Q: What does r2SCAN+rVV10 with HSE06 band edges give for Li on Cd's site in CdZnTe2 in P3m1 (in the growth that favours it most)?
A: The formation energy in the 0 charge state with the Fermi level at the valence band maximum is 0.71 eV and the formation energy in the -1 charge state with the Fermi level at the valence band maximum is 0.79 eV.

Task: estimate the DFT (r2SCAN) result for silicon dissolved at low concentration in tetragonal Nb₄BaO₆ in P4/mmm, No. 123 (remark: it replaces Nb).
Answer: dissolution enthalpy under solute-saturated conditions 3.52 eV and volume change of the host lattice -1.4 Å³ per solute atom